Simulation summary

Formula & Symmetry & Case & Functional & Result \\
\hline
monoclinic In$_{2}$Cr$_{3}$O$_{12}$ & No. 14 & - & DFT (r2SCAN) & ΔE$_{f}$ -1.79 eV atom⁻¹ \\
trigonal MgNiO$_{3}$ & No. 163 & (0001) slab & r2SCAN+rVV10 & ionization energy (IE) calculated with a semilocal XC functional 8.13 eV; semi-local DFT electron affinity (EA) 6.73 eV \\